DFT results

Compound	Space group	System	Method	Remark	Result
CrAlSe3 (chromium aluminum selenide)	P21/m, #11	atomically thin sheet, 1L	LDA	-	maximum local spin moment 3.157 Bohr magnetons
fluorite NpO2	-	-	PBEsol+U	-	maximum local spin moment 3.086 Bohr magnetons
intermetallic Ta3Mo2Fe (110) surface	P4/mmm, #123	slab thickness = 6.7 Å	PBEsol	doubtful	maximum local spin moment 0.858 Bohr magnetons
CsH4MnO2F4	C2/c, #15	-	LDA+U	-	maximum local spin moment 3.745 Bohr magnetons
FeBi2SnO6 (iron bismuth tin oxide)	P21/c, #14	(010)-oriented surface, slab thickness = 6.0 Å	r2SCAN+rVV10	-	maximum local spin moment 3.450 Bohr magnetons
Rb2VMnF6 (rubidium vanadium manganese fluoride)	Fm-3m, #225	-	PBEsol	-	maximum local spin moment 4.086 Bohr magnetons
FeMoO4Cl	P4/nmm	sheet, 1 layer	PBEsol+SOC	not the ground state	maximum local spin moment 3.848 Bohr magnetons; max. abs. orbital moment on a single atom 0.008 Bohr magnetons
CrIr3	Pm-3m	-	OFR2	-	maximum local spin moment 1.889 Bohr magnetons
rock-salt CaO	Fm-3m	Re substituting for Ca, 1 in 16	PBEsol	doubtful: differences from other cells or methods may come from unequal k-meshes, smearings or other settings	maximum local spin moment 0.661 Bohr magnetons
CuCoGaO4 (copper cobalt gallium oxide)	Imma, #74	point defect Pb_Co, substituted fraction x = 1/4	r²SCAN	not the ground state	maximum local spin moment 2.762 Bohr magnetons
CaGe2O5	P-1, #2	point defect C_O (site 4 of 5), 5% C doping	r²SCAN	doubtful: two programs disagree under PBEsol	maximum local spin moment 1.068 Bohr magnetons
CeTeCl	P4/nmm, #129	-	HSE06	-	maximum local spin moment 0.986 Bohr magnetons